Simulation summary

SOGGA run on Ba5SrZrO8 [Immm] finished: me* = 0.65 m_e
r2SCAN meta-GGA run on La3Au3Sb2AsH3 [R3] finished: me* = 0.68 m_e
r2SCAN meta-GGA run on Al7As4Sb3 [R3m] (remark: doubtful) finished: me* = 0.15 m_e
WC run on tetragonal NaZnAsO4 [I-4] finished: me* = 0.45 m_e
HSE06 hybrid DFT run on monoclinic Ag2CdGeSe3Te [Cm] finished: me* = 0.09 m_e
GFN1-xTB (tight binding) run on trigonal TiGe3C4 [P3m1] finished: me* = 2.11 m_e
r2SCAN meta-GGA run on tetragonal Pb2AlNbO6 [P4/mmm] (remark: doubtful) finished: me* = 0.44 m_e
OFR2 run on cubic HfAuAl [F-43m] finished: me* = 0.39 m_e
N12 run on monoclinic Al4NP2As [Cm] (remark: doubtful) finished: me* = 0.19 m_e
r²SCAN+SOC run on monoclinic Rb2KTlCl4 [P2/m] finished: me* = 0.83 m_e
HSE06 hybrid DFT run on rhombohedral CsHF2 [R-3m] finished: me* = 0.57 m_e
r2SCAN meta-GGA run on rhombohedral CdAlPSe [R3m] finished: me* = 0.15 m_e
WC run on rhombohedral LaBiAl2O6 [R3] (remark: doubtful) finished: me* = 0.36 m_e
GLLB-SC run on chalcopyrite-type CuPN2 finished: me* = 0.39 m_e
r2SCAN meta-GGA run on LuSc2AlN4 [R3m] finished: me* = 0.28 m_e
r2SCAN meta-GGA run on orthorhombic Ba2SrCaO8 [Immm] finished: me* = 0.66 m_e
DFT (PBEsol) run on tetragonal K2TlVSe4 [I-42m] finished: me* = 1.14 m_e
AM05 run on tetragonal ordered Ba0.25Ca0.75Se [P4/mmm] finished: me* = 0.38 m_e
r2SCAN meta-GGA run on cubic ordered Ba0.25Sr0.75Cl2 [Pm-3m] finished: me* = 0.60 m_e
LAK run on InAl2BAs4 [Amm2] finished: me* = 0.19 m_e
r2SCAN meta-GGA run on In4Si3GeO14 [R-3m] finished: me* = 0.29 m_e
r2SCAN meta-GGA run on cubic Ba6ZrSe8 [Fm-3m] finished: me* = 0.66 m_e
HLE16 run on LiCa2NTe [P4/mmm] finished: me* = 0.46 m_e
r2SCAN meta-GGA run on tetragonal InSbS4 [I-4] finished: me* = 0.43 m_e